Computed values

formula & system & method & remark & nearest-neighbour S–O distance, charge state +4 [Å] & off-centre displacement of the S atom at charge +4 [Å] & nearest-neighbour S–O distance, charge state +2 [Å] & off-centre displacement of the S atom at charge +2 [Å] & nearest-neighbour S–Si distance, charge state 0 [Å] & off-centre displacement of the S atom at charge 0 [Å] \\
\hline
zircon-type ZrSiO$_{4}$ & S incorporated on the O sublattice ($\mathrm{S_{O}}$) & HSE06 & this charge state isn't settled & 1.61 & 1.08 & 1.67 & 0.79 & 2.00 & 0.33 \\